Calculated properties

r2SCAN+rVV10 gives Mo(CO)6 adsorbed on a full inhibitor layer of acetic acid (bound by AcOH + OH* → C2H3O2* + H2O; 3.4 per nm²) on amorphous SiO2 with 4.1 OH per nm² (1.45 nm² cell) (remark: one patch of a glass that a learned potential made; the slab has a lower form) a shortest oxygen–carbon distance, from the molecule to an inhibitor of 2.81 angstrom, a vertical distance of the precursor's Mo above the undisturbed layer's highest heavy atom of 0.3 angstrom and a total Bader charge of the adsorbed molecule of -0.01 e.